DFT results

Compound & Symmetry & System & Theory & Remark & E$_{surf}$ [J/m^2] \\
\hline
Br$_{2}$Cl$_{4}$KPbRbSn & P$\bar{1}$ & (111) slab & r2SCAN+rVV10 & perhaps lowered by a distortion & 0.24 \\
C$_{8}$Cs & P6/mmm & (0001) slab & r2SCAN+rVV10 & - & 0.30 \\
B$_{2}$EuO$_{4}$ & R$\bar{3}$ & (10$\bar{1}$7) slab & DFT-r2SCAN & - & 0.49 \\
RhSeY$_{2}$ & R$\bar{3}$m & (10$\bar{1}$4) slab & DFT-r2SCAN & - & 0.73 \\
Si$_{4}$TcV & P2$_{1}$/m & (102) slab & DFT-r2SCAN & - & 2.07 \\
Co$_{2}$Ni$_{3}$ScSn$_{5}$Zr$_{4}$ & C2 & (001) slab & DFT-r2SCAN & - & 1.79 \\
Hf7RuO16 & P1 & (010) surface & DFT-r2SCAN & may be polar & 1.47 \\
Hf$_{2}$Mg$_{3}$N$_{8}$Ta$_{2}$ & C2/m & (11$\bar{1}$) slab & DFT-r2SCAN & may be polar & 1.27 \\
HfRuTe & F$\bar{4}$3m & (100) slab & DFT-r2SCAN & - & 1.69 \\
Cd$_{3}$Cs$_{2}$Te$_{4}$ & Ibam & (001) slab & DFT-r2SCAN & may be polar & 0.60 \\
ZrGeTe & P4/nmm & (001) surface & r2SCAN+rVV10 & - & 0.25 \\
Sc4Ti4WRu6Ir & Fm-3m & (111) surface & DFT-PBEsol & - & 2.42 \\
Cu$_{3}$S$_{12}$Sb$_{4}$Sr$_{4}$ & P1 & (001) slab & r2SCAN+rVV10 & - & 0.62 \\
CuGa$_{2}$O$_{6}$P & C2/m & (021) slab & DFT-r2SCAN & may be polar & 0.69 \\
As$_{8}$Bi$_{22}$MoTe$_{24}$Y & Cm & (110) slab & r2SCAN+rVV10 & may be polar & 0.40 \\
O$_{13}$Sn$_{3}$Ta$_{2}$Zn$_{2}$ & P$\bar{1}$ & (103) slab & DFT-r2SCAN & - & 1.16 \\
Hf$_{2}$TaW$_{3}$ & P$\bar{3}$m1 & (11$\bar{2}$0) slab & DFT-r2SCAN & - & 2.53 \\
Tm3B5O12 & Pmna & (100) surface & DFT-r2SCAN & - & 1.46 \\
cotunnite-type Cl$_{2}$Sn & Pnma & (101) slab & r2SCAN+rVV10 & - & 0.21 \\
HoPt & Cmcm & (101) slab & DFT-r2SCAN & - & 1.21 \\
Be$_{3}$GeTe$_{5}$ & P1 & (111) slab & r2SCAN+rVV10 & may be polar & 0.48 \\
S$_{4}$Se$_{4}$TlV$_{4}$ & Cm & (11$\bar{1}$) slab & DFT-r2SCAN & - & 0.23 \\
LaRuIrSi2 & I-4m2 & (105) surface & DFT-PBEsol & - & 1.81 \\
AlTe$_{3}$ & P$\bar{3}$m1 & (01$\bar{1}$2) slab & r2SCAN+D4 & perhaps lowered by a distortion & 0.18 \\
Ge$_{2}$Hf$_{2}$Ti & P4/mbm & (210) slab & DFT-r2SCAN & - & 2.09 \\
Cu$_{2}$Mg$_{3}$ & P4$_{2}$/mnm & (212) slab & DFT-r2SCAN & - & 1.11 \\
AlFe & R$\bar{3}$m & (10$\bar{1}$1) slab & DFT-r2SCAN & - & 1.87 \\
KMg$_{4}$P$_{3}$ & R$\bar{3}$m & (0001) slab & DFT-r2SCAN & - & 0.47 \\
Ti2Co2GeTe & I-42d & (112) surface, no spin & DFT-r2SCAN & may be polar & 1.82 \\
PdS$_{2}$ & P2$_{1}$/c & (100) slab & r2SCAN+rVV10 & - & 0.24 \\
AlAu$_{2}$Ti & Fm$\bar{3}$m & (111) slab & DFT-r2SCAN & - & 1.18 \\
Co$_{3}$GaLu$_{2}$ & P6$_{3}$/mmc & (10$\bar{1}$1) slab & DFT-r2SCAN & - & 1.79 \\